Formula, Symmetry, Case, Functional, Remark, Specific surface energy [J m-2]
Ni2CoTe2, "Ibam, #72", "(010) facet, 10.4 Å slab", MS-B86bl, doubtful: it includes the strain energy of another functional's geometry, 0.34
AuLaAs, "P63/mmc, #194", "(11-20) facet, 8.8 Å slab", PBEsol, -, 0.98